Zr₄LaS₈ (R3̄m), neutral sulfur vacancy (V_S) / r²SCAN / change of the net moment by a vacancy: 0.00 μB